We ran r2SCAN on PdCaSi (P21/c, no. 14) and found that its elastic Debye temperature is 328.7 K.

When ordered Hg0.25Mg0.75S0.75Te0.25 (R3m, no. 160) is calculated with B3PW91, the computed smallest direct gap is 1.357 eV.

When Heusler AlNi2Ti is calculated with LDA, the density of states within about 0.2 eV of the Fermi level is 0.847 states/eV per atom and the mean Fermi velocity is 3.074 10⁵ m/s.

When Ni5Zr (C2/m, no. 12) is calculated with PBEsol, the density of states within about 0.2 eV of the Fermi level is 1.026 states/eV per atom.

When beta-Y2NCl3 (C2/m, no. 12) is calculated with r2SCAN, the electron effective mass is 1.41 m_e.

When Au3CoZr2 (P4mm, no. 99) is calculated with PBEsol, the volume is 17.2 Å³/atom.

When WAs2 (C2/m) (+1.6% biaxial strain in the (001) plane) is calculated with PBEsol, the volume is 17.1 Å³/atom.

When TiSHBr (R3m, no. 160) is calculated with rVV10, the electron effective mass is 1.47 m_e.

When Ir3Co4 (R3m) (-1% uniaxial strain along [1-100]) is calculated with HSEsol, the computed band gap is 0.00 eV.

We ran rev-vdW-DF2 on TiCu2Cl6 (R3, no. 146) (remark: doubtful) and found that its hole mass (harmonic mean over directions) is 1.363 m_e.

When TaGaPb4O8 (Cmmm, no. 65) (at 2 GPa) is calculated with GAM, the computed band gap is 1.94 eV.

We ran LDA on CsPbIBr2 (Cmc21) (remark: doubtful: it includes the strain energy of another functional's geometry) and found that its formation energy is -1.44 eV/atom.